Calculated properties

Calculations on the aqueous cleavage of the Si-N bond of Si(CH3)(NH2)2-NHSiH3 (a cluster model of SiCN) by HF with HCl (3 further explicit waters, etchant at 1 mol/L, its parts already together, associative path) with ωB97M-V/SMD//B3LYP-D4 (remark: this method missed its lab check; no saddle was found, so a constrained structure stands in for it) yield an electronic energy of TS4 (Si–N bond cleavage) relative to the separated reactants of -136.5 kJ mol⁻¹.